Simulation summary

orthorhombic SrBa2Na3AsSb2 (space group Amm2) / PET-OMat-S (machine-learned potential) / formation energy per atom -0.8 eV atom⁻¹
PbSnO3 (space group R-3c), at 6 GPa / AM05+SOC (remark: doubtful: it includes the strain energy of another functional's geometry) / enthalpy difference with respect to the Fd-3m structure -147.3 meV per atom
orthorhombic NbAlO4 (space group Cmcm) / DD-RSH-CAM / computed smallest direct gap 6.690 eV
Y3Tl (space group Pm-3m), +1.5% biaxial strain in the (111) plane / SevenNet-0 (machine-learned potential) (remark: without LO-TO splitting) / highest-frequency Γ mode without LO–TO splitting 127 cm-1
monoclinic Hf3Mn2Si4 (space group C2/m), (001) biaxial strain, ε = +2.25% / PBEsol / volume per atom 16 Å3/atom
rhombohedral Zn2Ga2Co3 (space group R-3m) / r2SCAN / mass density 8.331 g/cc / average nearest-neighbor distance 2.399 Å / a-axis length 4.025 Å / unit cell dimension c 19.05 Å / average nearest-neighbor distance at the 7-coordinate Zn site 2.450 Å
Zr3Ti2VPd2 (space group C2) / SG4 / volume per atom 17 Å3/atom
trigonal PbInIO6 (space group P312) / r²SCAN+rVV10 / me* 0.51 mₑ
tetragonal Ti2ZrN3 (space group I4/mmm), uniaxially strained by -2.25% along [110] / HSE06 / density of states within about 0.2 eV of the Fermi energy 0.284 states/eV per atom
tetragonal FeTiN (space group P4/nmm) / HSE06 / density of states within about 0.2 eV of the Fermi energy 0.237 states/eV per atom / near-EF spin polarization -9.25 % / isotropic shear modulus μ (Hill approximation) 134.6 GPa / E_VRH 333.7 GPa / C11 398.4 GPa / C12 165.2 GPa
monoclinic C4H16Cl4FeN2 (space group P2_1/c) / SevenNet-l3i5+D3(BJ) (machine-learned potential) (remark: without LO-TO splitting) / highest-frequency Γ mode without LO–TO splitting 3197 cm-1
orthorhombic CoMo5Ta2 (space group Pmmm) / r2SCAN / volume per atom 16 Å3/atom